Within r2SCAN, a neutral phosphorus vacancy (site 1 of 2) in TaWMo4P6 (tantalum tungsten molybdenum phosphide) in P1 (periodic cell with 36 atoms) is found to have a mean outward NN displacement Δr around the defect of 0.016 Å and a maximum change in position of a host atom of 0.067 Å. Neutral interstitial nitrogen in Ga6AlN7 (gallium aluminum nitride) in Cm (periodic cell with 28 atoms) was studied in LDA, where its net spin magnetic moment per cell equals 1 μ_B and its maximum local spin moment equals 0.658 μ_B.